Within GGA-PBE, a (311) surface slab of Rh (t ≈ 11 Å, outermost Rh atoms replaced with Co) is found to have a spin polarization near the Fermi level of -16.24 % and a maximum spin magnetic moment on a single atom of 1.910 μ_B.
Within GGA-PBEsol, HfZr2Ti5N4 [Amm2] is found to have a calculated density of 6.811 g/cc, a mean nearest-neighbour distance of 2.106 angstrom, a cell length a of 6.208 angstrom, a unit cell dimension b of 6.945 angstrom, a cell parameter along the c axis of 7.422 angstrom and a mean Zr–neighbor distance (3 nearest neighbors) of 2.208 angstrom.
Within PBEsol+D3(BJ), a (110) surface slab of InSb (t ≈ 9 Å, outermost Sb atoms replaced with As) is found to have an electron affinity (EA) of 4.1 eV.
Within GGA-PBE, the (11$\bar{2}$0) Ga$_3$P$_2$As surface [P3m1] (film 3.9 angstroms in thickness) is found to have a surface energy of 0.5 J m⁻².